Simulation summary

At the r²SCAN+rVV10 level, the reaction O-H* + Si2H6 → O-SiH2(SiH3)* + H2 (first ligand exchange) on α-cristobalite SiO$_2$(101) at a hydroxyl coverage of 4.9 nm⁻² (one OH per silanol Si) (computational cell spanning 1.63 nm^2) (remark: this method missed its lab check on barriers) shows an energy barrier relative to the adsorbed reactants of 1.66 eV, an E(TS) − E(separated reactants) of 1.30 eV, a reverse barrier from the adsorbed products of 2.29 eV and a maximum rise in energy from any state to a later one on the full reaction and desorption profile of 1.66 eV. According to r²SCAN+rVV10, the reaction Si-H* + Si2Cl6 → Si-Cl* + SiH(SiCl3)Cl2 on Si(100)-2×1:H, with a single H on every dimer atom (1.18 nm² periodic slab model) (remark: this method missed its lab check on barriers) has an activation energy from the adsorbed state of 1.50 eV and a transition-state energy referenced to the reactants at infinite separation of 1.04 eV.